Calculated properties

| Crystal | Case | Theory | Remark | Result |
|---|---|---|---|---|
| hydroxylated m-ZrO<sub>2</sub>(-111) with 4.5 × 10¹⁴ bridging OH/cm² | reaction O-H* + Ru(tmm)(CO)3 → O-Ru(CO)3(tmm·H)* (Ru(tmm)(CO)3 = tricarbonyl(trimethylenemethane)ruthenium) at a full inhibitor layer of bis(dimethylamino)dimethylsilane (bound by SiMe2(NMe2)2 + H* → SiC4H12N* + C2H7N; 2.3 per nm²), less one molecule per cell,, A = 1.33 nm², P = 10 Pa | transition-state theory on ωB97M-V//r2SCAN+rVV10 | not checked against measurements; the product can fall back, so it assumes a further step that takes 1 s; with estimated vibrations | common logarithm of the net per-site reaction rate in s⁻¹ at 150 °C, competition from other reactions ignored -10.6; common logarithm of the net per-site reaction rate in s⁻¹ at 250 °C, competition from other reactions ignored -11.0; common logarithm of the net per-site reaction rate in s⁻¹ at 350 °C, competition from other reactions ignored -11.4 |
| acac-release step SiHOC(CH<sub>3</sub>)(CHC(CH<sub>3</sub>)(O))* ⟶ acac* + SiH* at the Rh(211) surface | acac: acetylacetonate | harmonic transition-state theory on rev-vdW-DF2 | this method missed its lab check on barriers | common logarithm of the rate constant of the back reaction in s⁻¹ per site, at 300 °C and unit coverages 6.5 |